Calculated properties

trigonal AuAlTe$_2$ in P3m1, #156 | LDA (remark: doubtful: it includes the strain energy of another functional's geometry) | formation energy from the elements: -0.15 eV atom⁻¹
CdI2-type hafnium(IV) sulfide, (0001)-plane biaxial strain: -1% | PBE+D3(BJ) | out-of-plane strain ε$_⊥$ for the (0001) orientation: 0.382 %
orthorhombic W$_2$S$_3$Te in Pmn2$_1$, #31 | PBE+D3(BJ) | theoretical direct band gap: 1.165 eV
AlB2-type magnesium diboride | BLYP | lowest optical-branch frequency at the BZ center (negative for an imaginary mode): 311.1 1/cm